First-principles data

Be4MgSe4Te [Imm2] by HSE06 hybrid DFT → calculated smallest valence-to-conduction band gap at the same k-point 2.477 eV, harmonic mean of the directional hole effective masses 0.461 m₀
Cs3TlF4 [R3m], -1% biaxial strain in the (0001) plane by optB88-vdW → calculated energy band gap 4.15 eV
ordered GaP0.2Sb0.8 [R3m] by r2SCAN meta-GGA (remark: without LO-TO splitting) → highest optical phonon frequency at Γ 345 cm⁻¹
MgSc3Ag2 [P4/mmm] by r2SCAN meta-GGA → cell volume per atom 21.1 A^3/atom
CrCo3 [Pm-3m], with the lattice vectors of CrPd3 by r2SCAN meta-GGA → average DOS within approximately ±0.4 eV of the Fermi level 0.922 states/eV per atom, spin polarization around the Fermi energy -29.31 %, highest zone-center phonon frequency of the computed cell 204.5 cm⁻¹, largest on-site spin moment 3.756 μB
KRbSrZn2Se4 [Cm] by DFT (PBEsol) → aggregate shear-wave velocity V_S 1.784 km/s, Debye temperature from elastic constants 193.9 K
Pt2Fe5Pd [I4/mmm] by mBEEF → ΔE_f -0.25 eV/atom
Pd3PtIn4 [Pm] by r2SCAN meta-GGA → mean bond length between the In site and its 6 nearest neighbours 2.787 Å
SrCaNI [P-6m2] by r2SCAN meta-GGA → cell volume per atom 24.9 A^3/atom
GeSn2C3 [P3m1] by r2SCAN meta-GGA → conduction-band effective mass 0.13 m₀
Zr2Ti4CuAgN2 [I4/mmm] by vdW-DF3-opt2 → cell volume per atom 14.9 A^3/atom
WMo3SSe7 [P3m1] by r2SCAN+D3(BJ) → lowest zone-center optical phonon frequency (negative if imaginary) 17.50 cm⁻¹
Ti2Si2O7 [C2/m] by DFT (PBEsol) → net magnetic moment μ 0.17 Bohr magnetons per atom
L11 PtCu [R-3m] by DFT (PBEsol) (remark: without LO-TO splitting) → highest optical phonon frequency at Γ 244 cm⁻¹
MnSi2 [P4/mmm] by DFT (PBEsol) → ΔE_f -0.43 eV/atom
YIn2ScN4 [Pm], on the lattice of YIn2GaN4 by HSE06 hybrid DFT (remark: without LO-TO splitting) → highest optical phonon frequency at Γ 674 cm⁻¹
Ta3Mo [Immm], with the lattice vectors of Zr3Mo by HSE06 hybrid DFT (remark: without LO-TO splitting) → highest optical phonon frequency at Γ 165 cm⁻¹
AsTeCl [P63mc], with the lattice vectors of AsSeCl by r2SCAN+D3(BJ) → calculated energy band gap 0.93 eV
Cd2Si2P3As [C2], with the lattice vectors of Mg2Si2P3As by r2SCAN meta-GGA → average nearest-neighbor distance 2.327 Å, mean bond length between the Cd site and its 4 nearest neighbours 2.577 Å
Sr2Al3Zn [R-3m] by HSE12s → average DOS within approximately ±0.2 eV of the Fermi level 0.490 states/eV per atom
OII-hafnium(IV) oxide by HSEsol → calculated energy band gap 4.89 eV [measured: HfO2 (phase not stated): band gap = 5.68 eV (approximate value)]
NaInS2 [P3m1] by DFT (PBEsol) (remark: doubtful: the cell is unstable against strain in DFT) → c11 84.97 GPa, c12 36.32 GPa, c13 25.75 GPa, c33 93.61 GPa, c44 -8.08 GPa
Mn2GaSi [P4/mmm] by optPBE-vdW (remark: without LO-TO splitting) → highest optical phonon frequency at Γ 362 cm⁻¹
Nb3S5Te [Cm] by r2SCAN+D3(BJ) → average DOS within approximately ±0.2 eV of the Fermi level 0.915 states/eV per atom, VRH shear modulus G 27.26 GPa, polycrystalline Young's modulus (Hill) 68.35 GPa, Poisson's ratio (Voigt–Reuss–Hill average) 0.254
3R-moly disulfide, ε_[11-20] = -1.5%, uniaxial by B3LYP → calculated energy band gap 1.93 eV
TiCoSi [P-62m], ε_[11-20] = -1.2%, uniaxial by DFT-LDA → cell volume per atom 12.2 A^3/atom
BaPdO3 [P63mc] by TASK → harmonic mean of the directional hole effective masses 3.329 m₀
zinc-blende magnesium selenide [F-43m], at 0.5 GPa by r2SCAN meta-GGA → a-axis lattice constant 5.919 Å, theoretical density 3.307 g/cc, average nearest-neighbor distance 2.563 Å, shortest bond length from Mg to its first coordination sphere 2.563 Å, longest Mg bond length in the first coordination shell 2.563 Å, (V − V_0)/V_0 -0.968 % [measured: MgSe (cubic) at ambient pressure: density = 4.2 g/cm³]
Ru3Pt2Ni [P4/mmm], -0.75% equibiaxial strain in (100) by DFT (PBEsol) → average DOS within approximately ±0.2 eV of the Fermi level 1.283 states/eV per atom, E_strain 2.574 meV per atom, average in-plane normal stress (+ tensile, − compressive) -4.106 GPa
Al2BN2P [Imm2] by DFT (PBEsol) (remark: doubtful) → low-frequency dielectric constant 11.0
ZrNiCdAl [P-6m2] by HSEsol → calculated energy band gap 0.00 eV
Li2SnSSe2 [Imm2] by LC-ωPBE → cell volume per atom 23.5 A^3/atom